## gaseous Sc(NH2)(OEt)2, name: amidodiethoxoscandium
ωB97X-D3(BJ) results
Sc Hirshfeld charge: 0.78 e
Hirshfeld group charge q(NH2) of the amido ligand: -0.25 e
Hirshfeld charge per ethoxo ligand: -0.27 e

## gaseous ScCl2(OSiMe3)⁺, doublet, cation of: dichloro(trimethylsiloxo)scandium
ωB97X-D3(BJ) results
Sc Hirshfeld charge: 0.82 e
algebraically smallest Hirshfeld charge of an individual chlorine atom: -0.20 e
highest q_Hirshfeld among the Cl atoms: -0.19 e
Hirshfeld q(OSiMe3): 0.58 e
integrated spin density on the Sc atom (Hirshfeld partitioning): 0.00
Hirshfeld spin density on each chlorine atom: 0.00